Calculations on RbNaNb2O6 in R3, #146 with r2SCAN+rVV10 yield a ΔEf of -2.75 eV/atom. Calculations on KHgBr in P4/nmm, #129 with DFT-HSE06 yield a ΔEf of -1.12 eV/atom. Calculations on Rb2Zn2TeS4 in C2/m, #12 with r2SCAN+rVV10 yield a ΔEf of -0.90 eV/atom. Calculations on delafossite AgRhO2 in R-3m, #166 with DFT-r2SCAN yield a ΔEf of -0.72 eV/atom. With DFT-r2SCAN, we obtain for PbGa2O4 in Ama2, #40 a ΔEf of -1.85 eV/atom. Calculations on CsThS2 in R-3m, #166 with DFT-PBEsol yield a ΔEf of -1.70 eV/atom. Calculations on TlZnMoO4(OH) in Pnma, #62 with DFT-r2SCAN yield a ΔEf of -1.68 eV/atom. Calculations on CuAlBr2Cl2 in C2, #5 with r2SCAN+D4 yield a ΔEf of -1.19 eV/atom. Calculations on Li10B8C in P-6m2, #187 with DFT-r2SCAN yield a ΔEf of -0.20 eV/atom. Calculations on Rb2NbVO6 in C2/m, #12 with DFT-r2SCAN yield a ΔEf of -2.61 eV/atom. Calculations on Hf3CuAu2Al3 in P-62m, #189 with DFT-r2SCAN yield a ΔEf of -0.56 eV/atom. Calculations on YRu2RhB in P4/mmm, #123 with DFT-PBEsol yield a ΔEf of -0.42 eV/atom.